Calculated properties

Be4SiGe3P2Sb2As4 (P1); r²SCAN; energy of mixing ΔE_mix (reference states: Be2Ge2PSbAs2 and Be2Si2PSbAs2, both in space group P1) 0.261 meV atom⁻¹
Be4Si3GeP2Sb2As4 (P1); SOGGA11 (remark: doubtful: it includes the strain energy of another functional's geometry); energy of mixing ΔE_mix (reference states: Be2Ge2PSbAs2 and Be2Si2PSbAs2, both in space group P1) -2.034 meV atom⁻¹